Calculated properties

- AlTaO4 [P2/c], (001) surface, 7.4 Å film: DFT (PBE) electron affinity χ 3.64 eV
- silver indium telluride (AgInTe2) [R3m], (11-20) face, d_slab = 8.8 Å: DFT (PBEsol) electron affinity χ 4.41 eV
- NbVO5 [Cm], (010) surface, 9.2 Å film: DFT (r2SCAN) electron affinity χ 4.93 eV
- HfNbNO3 [P21], (100) surface, 5.0 Å film: PBE0@PBE electron affinity χ 3.68 eV
- As4S3Se3 [Cm], 2D sheet, layer count 1: r2SCAN+rVV10 (remark: doubtful) electron affinity χ 4.22 eV
- ZnMgO2 [P3m1], (11-20) face, d_slab = 8.2 Å: DFT (r2SCAN) electron affinity χ 3.19 eV
- Zn2SSe [R3m], (11-20) face, d_slab = 3.9 Å: HSE06@PBE electron affinity χ 2.99 eV
- AlGa2As2Sb [P3m1], (11-20) face, d_slab = 4.2 Å: PBE+D3(BJ) electron affinity χ 3.76 eV
- wurtzite aluminum phosphide, (10-10) face, d_slab = 13.4 Å: DFT (PBE) electron affinity χ 3.95 eV
- lead(II) chloride (PbCl2), 2D sheet: DFT (PBE) electron affinity χ 4.16 eV
- LiSbTe2 [P-421m], (100) face, d_slab = 7.3 Å: DFT (PBEsol) electron affinity χ 4.25 eV
- Si2CGe [R3m], (11-20) face, d_slab = 3.6 Å: DFT (PBE) electron affinity χ 4.13 eV